{"compound": "Cu(111) (clean surface)", "system": "reaction Hf(OtBu)4 → Hf(OtBu)3* + OtBu* (Hf(OtBu)4 = tetrakis(tert-butoxo)hafnium), 1.48 nm² cell", "method": "r²SCAN+rVV10", "remark": "crowded by its periodic images", "Bader charge of the reacting Cu atom at the transition state [e]": 0.21, "Bader charge of the reacting Hf atom at the transition state [e]": 2.44, "Bader charge of the reacting O atom at the transition state [e]": -1.13}